Computed values

With one-shot HSE06 on r2SCAN+rVV10 orbitals and geometries, we obtain for an unsupported (011) nanosheet comprising 8 cationic layers of m-Hf0.5Zr0.5O2 (P21/c) (3 additional O incorporated as peroxide at each surface, cell area 38 Å², Hf and Zr on alternating atomic planes) (remark: not checked against measurements) a surface energy σ (mean of both faces, relative to the crystal and free O2 at 0 K) of 2.46 J m⁻², an energy with respect to the bulk monoclinic (P21/c) phase and isolated O2 at 0 K of 722.1 meV per cation, a ΔE per O added as peroxide (from bare film + O2, ΔE < 0 favourable) of 0.716 eV and an ionisation potential shift relative to the clean slab (measured from the bulk valence band maximum, averaged over the two faces) of 1.77 eV.